Computed values

[transition-state theory on PBEsol with r2SCAN+rVV10's prefactor] single Zr adatom at a close-packed step of Ir(100) (remark: the same calculation in r2SCAN+rVV10 missed its lab check on barriers): terrace diffusion hop rate per path at 25 °C = 1.1e-05 s⁻¹, terrace diffusion hop rate per path at 100 °C = 0.033 s⁻¹, terrace diffusion hop rate per path at 250 °C = 320 s⁻¹, terrace diffusion hop rate per path at 400 °C = 51000 s⁻¹
[transition-state theory on RPBE with PBEsol's prefactor] a single Ir adatom at a B step (with a triangular microfacet) of Zr(0001) (remark: the same calculation in r2SCAN+rVV10 missed its lab check on barriers; the program warned about an electronic state; the slab's magnetism may be an artefact): terrace diffusion hop rate per path at 25 °C = 3.6e+06 s⁻¹, terrace diffusion hop rate per path at 100 °C = 5.5e+07 s⁻¹, terrace diffusion hop rate per path at 250 °C = 1.2e+09 s⁻¹, terrace diffusion hop rate per path at 400 °C = 6.9e+09 s⁻¹